Formula; Symmetry; Functional; Bulk modulus [GPa]
OsGe2; P4/mmm; GGA-PBEsol; 155
V5TaC4; C2/m; r2SCAN meta-GGA; 244
MnGe3O8; Immm; r2SCAN meta-GGA; 253
Sc2TlC; P63/mmc; r2SCAN meta-GGA; 90
Y4Cr2NbSbO14; C2/m; r²SCAN+U; 193
Sc2Cs4S5; P-1; r2SCAN meta-GGA; 13
MoV3NbTi; R3m; GGA-PBEsol; 194
BiNaP2Se6; P2_1; r2SCAN meta-GGA; 21